Ti2Pd3In in P-3m1, Sc substituting for Ti (next to 3 In, 8 Pd and 3 Ti), 1 in 12 | HSE06 | ΔE_sub: -1.10 eV
orthorhombic Co5CuTi6 in Immm, #71, gallium incorporated on the cobalt sublattice (Ga_Co) (site 2 of 3), 1 in 10 | MACE-MPA-0 (machine-learned potential) | ΔE_sub: 0.29 eV
tetragonal O7Ru2Sr2 in I4_1/amd, #141, selenium incorporated on the oxygen sublattice (Se_O) (next to 4 Sr), 1 in 28 | r²SCAN (remark: doubtful) | ΔE_sub: 4.12 eV
TiNi2Cu in Pmmn, Zr substituting for Ti, 1 in 8 | HSE06 | ΔE_sub: 0.02 eV
monoclinic Al2AsIn2Sb3 in Cm, #8, phosphorus incorporated on the arsenic sublattice (P_As) (next to 3 Al and 1 In), 1 in 6 | PET-OMat-S (machine-learned potential) | ΔE_sub: 0.13 eV
Mn5Si3-type Zr5Si3 in P63/mcm, Ag substituting for Zr (8-fold site), 1 in 20 | r2SCAN+SOC | ΔE_sub: 2.25 eV
triclinic Pb8S5Se5Sn2 in P-1, #2, indium incorporated on the tin sublattice (In_Sn), 1 in 4 | PBEsol | ΔE_sub: 0.27 eV
GeSi7 in Pmn21, In substituting for Ge, 1 in 4 | LAK (remark: doubtful: it includes the strain energy of another functional's geometry) | ΔE_sub: 1.35 eV
tetragonal CoCu3Ti4 in P4mm, #99, molybdenum incorporated on the titanium sublattice (Mo_Ti) (site 1 of 3), 1 in 16 | BEEF-vdW (remark: doubtful: it includes the strain energy of another functional's geometry) | ΔE_sub: 0.31 eV
monoclinic Al5As3NSb in Cm, #8, silicon incorporated on the arsenic sublattice (Si_As) (site 1 of 3), 1 in 18 | r²SCAN | ΔE_sub: 1.90 eV
weberite-type Ag2AlCoF7, chlorine incorporated on the fluorine sublattice (Cl_F) (next to 2 Co), 1 in 28 | HSE06 (remark: doubtful: two programs disagree under PBEsol) | ΔE_sub: 1.73 eV
monoclinic Te4TiZr in P2/m, #10, sulfur incorporated on the tellurium sublattice (S_Te) (next to 1 Ti and 2 Zr), 1 in 16 | MACE-MPA-0 (machine-learned potential) (remark: doubtful: it includes the strain energy of another functional's geometry) | ΔE_sub: -0.86 eV
rhombohedral AlAs3In4Sb2 in R3m, #160, bismuth incorporated on the antimony sublattice (Bi_Sb) (next to 4 In), 1 in 8 | r2SCAN+D3(BJ) | ΔE_sub: 0.49 eV
cubic NiV7 in Im-3m, #229, copper incorporated on the nickel sublattice (Cu_Ni), 1 in 4 | PET-OMat-S (machine-learned potential) | ΔE_sub: 0.87 eV
orthorhombic CuPd2V in Fmmm, #69, chromium incorporated on the vanadium sublattice (Cr_V), 1 in 8 | r²SCAN | ΔE_sub: 0.39 eV
orthorhombic Mo2ReS8Zr in Pmm2, #25, bismuth incorporated on the molybdenum sublattice (Bi_Mo) (site 2 of 2), 1 in 4 | rVV10 | ΔE_sub: 3.83 eV